Zr2Ta2O9 (Amm2), temperature: 300; Boltzmann equation in the hybrid HSE06; mean lattice thermal conductivity at 300 K by the Boltzmann equation in HSE06 9.03 W/(m K); lattice thermal conductivity in HSE06 at 300 K in the worst direction 3.76 W/(m K); ratio of the lattice thermal conductivity in HSE06 at 300 K in the best direction to that in the worst 3.5; mean width of the phonons, as a share of their frequency, in HSE06 at 300 K 2.2 %; share of the lattice thermal conductivity that is tunnelling between modes at 300 K by the Boltzmann equation in HSE06 5.61 %
CdNiO2 (R-3m); r²SCAN+U; magnetic moment 0.0 μB/atom
PON (Cc); r2SCAN meta-GGA; volume 13 Å³/atom
La5W2O12 (C2/m); r²SCAN+U (remark: the magnetic order is undecided); magnetic moment 0.1 μB/atom
NiAs-type MgTe (P63/mmc); HSEsol (remark: without LO-TO splitting); highest zone-center phonon 314 cm-1
InGa3O6 (R-3); r2SCAN meta-GGA; formation energy -2.0 eV/atom
TlBiTiSnO6 (F-43m); r2SCAN meta-GGA; magnetic moment 0.0 μB/atom
Ba3Sb (Cmcm), NSP calculation; r²SCAN+rVV10; density 4.49 g/cm³; cohesive energy 3.13 eV/atom; states at Fermi level 1.269 per eV per atom
Sr3La2Te10 (I4/mmm); r²SCAN, for the best-conducting or the mean polarisation; energy of the lowest plasmon for the best-conducting or the mean polarisation 2.39 eV
BeAl2O4 (R-3); r2SCAN meta-GGA; magnetic moment 0.0 μB/atom
β-MoGe2, spin-orbit: if heavy; r2SCAN meta-GGA; phonon-limited resistivity at 300 K along the best direction in r2SCAN, with any correction for spin-orbit coupling 19.89 μΩ cm; ratio of the highest to the lowest resistivity by direction in r2SCAN, with any correction for spin-orbit coupling 1.67; phonon-limited resistivity at 77 K by Ziman's formula in r2SCAN, with any correction for spin-orbit coupling 2.87 μΩ cm; rise of the phonon-limited resistivity with temperature at 300 K in r2SCAN, with any correction for spin-orbit coupling 0.384 % per K; Drude lifetime of the electrons at 300 K in r2SCAN, with any correction for spin-orbit coupling 38.5 fs; plasma energy in r2SCAN, with any correction for spin-orbit coupling 2.17 eV
VMo2 (P-3m1), (02-21) facet; r2SCAN meta-GGA; work function 4.1 eV
Ag2CdGeTe4 (I-4), temperature: 300; Boltzmann equation in r²SCAN; mean lattice thermal conductivity at 300 K by the Boltzmann equation in r2SCAN 1.11 W/(m K); lattice thermal conductivity in its worst direction at 300 K by the Boltzmann equation in r2SCAN 1.10 W/(m K); ratio of the best direction's lattice thermal conductivity to the worst's at 300 K by the Boltzmann equation in r2SCAN 1.02; mean width of the phonons, as a share of their frequency, at 300 K by the Boltzmann equation in r2SCAN 4.93 %; share of the lattice thermal conductivity that is tunnelling between modes at 300 K by the Boltzmann equation in r2SCAN 8.03 %
Na2CuTiO4 (P-1); HSE06, on the structure from r²SCAN+U; electronic permittivity 3.92
Pb2GeTa4O13 (P2_1), temperature: 300; DFT (PBEsol); lattice thermal conductivity in its best direction at 300 K by the Boltzmann equation in PBEsol 1.22 W/(m K); mean lattice thermal conductivity with one isotope of each element at 300 K by the Boltzmann equation in PBEsol 1.16 W/(m K); share of the heat-carrying phonons' scattering that is by four-phonon collisions at 300 K by the Boltzmann equation in PBEsol 16.2 %; free path beyond which half of the heat is carried at 300 K by the Boltzmann equation in PBEsol 2.5 nm; lattice thermal conductivity along a at 300 K by the Boltzmann equation in PBEsol 1.21 W/(m K); lattice thermal conductivity along b at 300 K by the Boltzmann equation in PBEsol 1.15 W/(m K)
Na2PtGe3 (P6_3/mmc); r2SCAN meta-GGA; formation energy -0.3 eV/atom